compound  symmetry  case  functional  remark  result
hydroxylated α-Al$_{2}$O$_{3}$(0001) surface with 15.3 bridging OH groups per nm²  -  band of the rock of CH3 bonded to Al (mixed with the antisymmetric Al-O stretch of O bonded to three Al; bend of OH bonded to two Al; the highest in wavenumber of 3 such; one mode per cell) at the reacting site after the step O-SiMe3* + Al2Me6 → O-Al2Me5* + SiMe4 (earlier: SiMe3(NMe2) binds at O-H and loses NMe2 as HNMe2), A$_{cell}$ = 1.4 nm²  r²SCAN+rVV10  such values missed their lab check in r2SCAN+rVV10; the product may have lower forms  band position (harmonic approximation) 823 cm-1
amorphous Ga-Zn-O with Ga:Zn = 2:1  -  Ga atom (bonded to 4 O at 1.86 to 1.98 Å), sample 4, generated by quenching, no defect introduced  LAK on r²SCAN geometries  such values missed their lab check; a learned potential made the glass; the sign means little, as η is near 1  C_Q(⁷¹Ga) -19.6 MHz
non-crystalline In–Ga–Zn oxide with [In]:[Ga]:[Zn] = 2:3:1  -  O atom (bonded to 2 In and 1 Ga; 2.95 Å from the defect) at an O vacancy holding two H (charge +2; as one H on metal and a hydroxyl; the missing O was bonded to 1 In and 2 Ga; nearest metals Ga at 1.9 Å, In at 2.1 Å, Ga at 2.5 Å, In at 3.1 Å and Ga at 3.5 Å)  HSE06 on r²SCAN geometries  such values missed their lab check; a learned potential made the glass  ¹⁷O QCC (C_Q) 5.57 MHz
Ta-site K in amorphous Ir$_{45}$Ta$_{55}$  -  averaged over the different sites  PBEsol on r²SCAN geometries  not checked against measurements; a learned potential made the glass; only 2 sites gave a value  formation energy of the substitutional atom, bulk K and Ta references 5.98 eV
8-formula-unit perovskite SrHfO$_{3}$ cell containing 2 In in place of Hf and 1 vacant O site  -  most favorable arrangement found, cell and ions relaxed, space group Pm, pseudo-cubic axes with a ≤ b ≤ c, monodomain fixed-strain response at 0 K  DFT-PBEsol  not checked against measurements  secant permittivity along a between ±1 MV/cm 28.0; induced polarization along the a axis at E = 1 MV/cm 2.39 μC cm⁻²; energy-storage density W at E = 1 MV/cm (E ∥ a) 1.20 J/cm³
wurtzite AlN  -  Ni$_{\mathrm{Al}}$ defect, charge state -1, S = 1, approximately Cs symmetry  PBEsol on HSE06 geometries  -  spin population summed over all Al atoms 0.06 electrons; spin population summed over all N atoms 0.49 electrons; spin population summed over all Ni atoms 1.44 electrons
gas-phase dissociative electron attachment e⁻ + SbCl2(NEtMe) → SbCl2⁻ + NEtMe  -  -  B2GP-PLYP-D3(BJ)//ωB97X-D3(BJ)  not checked against measurements; a ground state's spin is unsure  thermodynamic energy threshold E$_{thr}$ at 0 K 0.61 eV
a-LaAlO$_{3}$  -  one Ar atom, at one cell's bottleneck, in a ring of 5 Al and 5 O atoms, centred 1.63 Å from the nearest atom of the undisturbed glass, closest contact Ar to O 2.51 Å  r²SCAN on r²SCAN+rVV10 geometries  not checked against measurements; a learned potential made the glass; bonds of the glass change; one of the path's saddles is unconfirmed, so the barrier may be too low  gas permeation barrier, taken as the maximum insertion energy along the easiest path through the glass with respect to the free gas 3.61 eV; migration barrier from the lowest-energy site to the highest saddle point on the most favorable path through the glass 2.80 eV
ordered inverse spinel Zn$_{2}$SnO$_{4}$  P4$_{1}$22  Ir$_{\mathrm{Sn}}$ defect  r²SCAN with HSE06 band edges  spin-orbit coupling matters here, and is left out; less sure for a partly filled d or f shell; the host's gap may be too narrow  (2+/+) level relative to the valence band maximum 0.91 eV; (2+/+) level's depth below the conduction band minimum 2.36 eV; (+/0) level relative to the valence band maximum 1.74 eV; (+/0) level's depth below the conduction band minimum 1.53 eV; (0/−) level relative to the valence band maximum 2.91 eV; (0/−) level's depth below the conduction band minimum 0.36 eV
interstitial H in amorphous In-Al-Zn oxide (In:Al:Zn = 3:1:2)  -  154-atom sample no. 5  DFT-HSE06  a learned potential made the glass; the activation energy is too high, to judge by measurements on In-Ga-Zn oxides  E$_{m}$ (long-range, from the deepest site), q = +1 1.27 eV
bare Ta(110) facet  -  reaction TiCl3* → TiCl2* + Cl* (further dissociation; following TiCl4 → TiCl3* + Cl*; the grafted Ti is bonded to four Ta of the surface), lateral cell area of 1.23 nm²  rev-vdW-DF2//r²SCAN+rVV10  not checked against measurements; its electronic state is in doubt  E$_{a}$ (relative to the path's starting point) 0.03 eV; ΔE‡_rev -0.03 eV; max(E$_{j}$ − E$_{i}$) over all states i and later states j of the reaction path 0.06 eV
a single Na adatom on TiN(111), with a full layer of NH in the places of the next N  -  -  transition-state theory on r²SCAN+rVV10  this method missed its lab check on barriers; an idealized termination  single-path hopping rate in the most favourable direction at 25 °C 2.3e+07 s⁻¹; single-path hopping rate in the most favourable direction at 100 °C 2.8e+08 s⁻¹; single-path hopping rate in the most favourable direction at 250 °C 4.8e+09 s⁻¹; single-path hopping rate in the most favourable direction at 400 °C 2.3e+10 s⁻¹
α-quartz SiO$_{2}$  -  Cu$_{\mathrm{i}}$-Ge$_{\mathrm{Si}}$, charge 0, spin 1/2, about C1 symmetry, nucleus: Si with 4 O at 1.61 to 1.62 Å, 2.78 Å from the atom with the most spin  DFT-HSE06  this charge is never the stable one; the isotropic part lacks core polarization  Si-29 contact hyperfine constant -3.89 MHz; anisotropic part b of the silicon-29 hyperfine interaction (where A∥ = a + 2b) -1.85 MHz
the reaction HF* → F* + H* on Al-terminated Al3Ta(110) precovered with 17.2 F per nm²  -  1.4 nm² cell  r²SCAN+rVV10//rev-vdW-DF2  not checked against measurements; the surface itself rearranges; the layer rearranges into a lower form than its reference; the layer has a lower arrangement that the search missed; may include a further rebuilding of the surface; the layer is metastable  ΔE of reaction with adsorbates at infinite separation -1.18 eV
OH⁻-induced Si–Si cleavage of SiH(SiH$_{3}$)$_{2}$-SiH$_{3}$ in water (cluster model for Si)  -  associative attack at 1 molar etchant, with 2 more water molecules included explicitly  ωB97M-V/SMD//B3LYP-D4  this method missed its lab check  Gibbs free energy of the product complex relative to the separated reactants at 25 °C -63.7 kJ mol⁻¹
the gas-phase abstraction Cu(dmap)2 + OH → Cu(CH3N(CH3)CH2C(CH3)O)(dmap) + H2O  -  dmap: 1-dimethylamino-2-propoxide  PW6B95-D3(BJ)//ωB97X-D3(BJ)  the same calculation in ωB97M-V missed its lab check on activation energies; spin-contaminated  enthalpic barrier at 298 K from infinitely separated reactants along the singlet reaction path -55.2 kJ mol⁻¹
4H-SiC  -  Mg$_{\mathrm{Si}}$-F$_{\mathrm{C}}$, 4H, q = -1, Cs symmetry  HSE06 at r²SCAN's lattice  -  length of the defect's F-Si bond 1.637 Å
monoclinic HfO2  P21/c  C on O's site next to Zr on Hf's site, charge -1, spin 1/2, on the O site with 4 Hf at a mean 2.20 Å, about C1 symmetry, nucleus: Hf with 6 O at 2.04 to 2.27 Å and 1 C at 2.27 Å, 2.27 Å from the atom with the most spin  r²SCAN on HSE06 geometries  this charge is never the stable one  atomic spin population (Voronoi partitioning) 0.082 electrons
clean Si(001)-(2×1) surface  -  band of the Si-As stretch of AsH2 bonded to Si (mixed with the motion of the slab's own bonds; one mode per cell) at the reacting site after the step AsH3(g) → AsH2* + H* (at the two atoms of one dimer (bare Si and bare Sn)), A$_{cell}$ = 2.4 nm²  rev-vdW-DF2  not checked against measurements; the product may have lower forms; less sure, as it couples to atoms that were held  out-of-plane IR intensity per cell 1.2 km/mol
Ta2N  P-31m  S trapped at a vacancy of Ta, S next to 5 Ta and 1 N, host N displaced off the lattice sites, including the vacancy's formation, S taken from S2 gas, removed Ta referred to the pure element  DFT-r2SCAN  not checked against measurements  solution energy without ZPE correction 1.69 eV; solution energy E$_{sol}$ including zero-point energy 1.74 eV
wurtzite Al$_{0.75}$Sc$_{0.25}$N co-doped with Mg (2.08% of cation sites) and Hf (2.08% of cation sites)  -  σ = 0, Al$_{34}$Sc$_{12}$HfMgN$_{48}$ SQS (one configuration), homogeneous P reversal, wurtzite → h-BN-like → inverted wurtzite  r²SCAN+rVV10  this method missed its lab check; real films switch at far lower fields  E$_{c}$,int from the path's maximum slope, forward direction 16.1 MV/cm; ideal coercive field from the steepest point of the switching energy profile, backward 15.1 MV/cm
reaction O2* → 2 O* on Al/Cu-terminated θ-CuAl2(101)  -  -  rev-vdW-DF2  it probably has a faster way to split  d$_{TS}$(O–O) of the breaking bond 1.69 Å; magnitude of the imaginary frequency at the transition state in the rigid-slab approximation 375 cm-1; net atomic Bader charges summed over the adsorbate in the transition state -1.86 e; ZPE(TS) − ZPE(reactant state) -0.03 eV
Mg/Al(110) (single adatom)  -  -  DFT-PBEsol  the same calculation in r2SCAN+rVV10 missed its lab check on metal adatoms  E$_{b}$ of the adatom relative to the free atom (negative = bound) -1.733 eV
3C-GaP  -  V$_{\mathrm{Ga}}$-O$_{\mathrm{P}}$, charge 0, spin 1, about C3v symmetry, nucleus: Ga with 4 P at 2.36 to 2.39 Å, 2.36 Å from the atom with the most spin, mean of 6 alike  PBEsol on HSE06 geometries  the isotropic part lacks core polarization  isotropic hf interaction constant a of ⁶⁹Ga -0.53 MHz; b(⁶⁹Ga) (axial hf term, A∥ = a + 2b) 3.19 MHz